Calculated properties

r²SCAN+D3(BJ) run on AuInTe2 (Pccm), 2D sheet, layer count 4 finished: electron affinity = 4.5 eV
MVS run on ScInSe2 (R3m), (11-20) slab, 7.6 Å thick finished: electron affinity = 3.9 eV
HSE06 run on YWN3 (Ama2), (010) slab, 14.5 Å thick finished: electron affinity = 2.8 eV
LAK run on diamond cubic Si, (311) slab, 16.4 Å slab, dangling bonds saturated with H finished: electron affinity = 3.6 eV
PBEsol run on Cs2PtHgBr6 (I4/mmm), (100) surface, 7.8 Å film finished: electron affinity = 4.2 eV
HSE06 run on MgCoO3 (R-3), (0001) slab, 18.0 Å thick finished: electron affinity = 8.2 eV
r2SCAN run on Na2AgAsS4 (I-4), (100) surface, 7.0 Å film finished: electron affinity = 3.9 eV
r²SCAN+D3(BJ)-ATM run on MgHg4STe4 (I-4m2), (100) slab, 6.8 Å thick finished: electron affinity = 4.3 eV